* BaBi6O4(PO4)4 in P-1: DFT (r2SCAN) ε(0) 38.0
* BaP3 in C2/m: r2SCAN and r2SCAN+rVV10 ε(0) 14.0
* InSbSe3 in Cmc21, orthorhombic: r2SCAN and r2SCAN+rVV10 ε(0) 27.7
* Er3NiGaS7 in P63: r2SCAN and HSE06 ε(0) 14.9